{"compound": "AgIn2AlSb2Te2", "space_group": "P-4m2", "method": "r2SCAN+rVV10", "net moment [μB per atom]": 0.00}
{"compound": "Pt7Sn8ReS8", "space_group": "P1", "method": "r²SCAN", "shear modulus [GPa]": 62, "Young's modulus [GPa]": 159}